With HSE06 + transition-state theory with r²SCAN prefactors, we obtain for hydrogen interstitial defect in amorphous In-Al-Zn oxide of metal composition In:Al:Zn = 3:1:2 (S3 (154-atom structural model)) (remark: a learned potential made the glass; the activation energy is too high, to judge by measurements on In-Ga-Zn oxides) an activation energy of the defect's diffusivity (charge +1, 100 to 400 °C) of 1.44 eV and a log10 of the diffusivity's Arrhenius prefactor in cm²/s (charge +1, 100 to 400 °C) of -0.8.